formula	symmetry	system	theory	remark	result
tetragonal Mg2HfIn	P4/mmm	germanium-on-indium substitution, 1 in 8	N12	-	DOS within ~0.4 eV of EF 0.423 states/eV per atom
orthorhombic ScIrGa2	Cmcm	-	DFT (PBEsol)	-	DOS within ~0.2 eV of EF 0.604 states/eV per atom; Voigt–Reuss–Hill shear modulus 34.99 GPa; E_Hill 96.39 GPa; VRH Poisson's ratio 0.377; polycrystalline longitudinal elastic wave velocity vl 4.320 km s⁻¹; vt (polycrystal) 1.917 km s⁻¹
monoclinic HfGe3O8	C2/m	silicon-on-germanium substitution (site 2 of 2), 1 in 9	r2SCAN meta-GGA	-	substitution energy -2.90 eV
(11-20) rhombohedral Hf3N surface	R-3c	11.0 Å film	r2SCAN+SOC	-	DOS within ~0.2 eV of EF 0.731 states/eV per atom
(110) monoclinic Hf4NO surface	P21/c	9.3 Å film	r2SCAN meta-GGA	-	DOS within ~0.2 eV of EF 0.650 states/eV per atom
Mg5Bi	-	film with its surfaces parallel to the (10-10) planes, about 8 Å thick ({11-20} on the underlying hexagonal axes)	DFT (PBEsol)	-	a-axis lattice constant 5.552 Å; b 15.99 Å; avg. NN distance rNN 3.049 Å; distance between the outermost atomic planes 6.615 Å
orthorhombic Mg3Te2Se	Immm	-	HSE06 hybrid DFT	doubtful	CBM effective mass 0.24 m₀
monoclinic CdSnSiO5	C2/c	neutral vacant cadmium site, 48-atom cell	DFT-LDA	-	total spin moment per cell 2 μ_B; maximum atom-resolved spin moment 0.693 μ_B
monoclinic Ga3SeS2	Cm	freestanding sheet, 1 layer	HSE06+D3(BJ)	doubtful	electron affinity 3.29 eV
tetragonal ErAgTe2	P-421m	-	DFT (PBEsol)	-	DOS within ~0.2 eV of EF 1.559 states/eV per atom; spin polarization near the Fermi level -77.97 %; maximum atom-resolved spin moment 2.561 μ_B
CaCoSi	P4/nmm	(100) surface, 13.5 Å film	PET-OMat-S (machine-learned potential)	-	γ_surf 1.07 J/m^2
(001) tetragonal NdSbTe surface	P4/nmm	9.2 Å film	r2SCAN+SOC	doubtful: the cells may be in different spin or electronic states, so their differences needn't come from the stated change	DOS within ~0.2 eV of EF 0.170 states/eV per atom; maximum atom-resolved spin moment 2.804 μ_B; magnitude of the largest atomic orbital magnetic moment 0.595 μ_B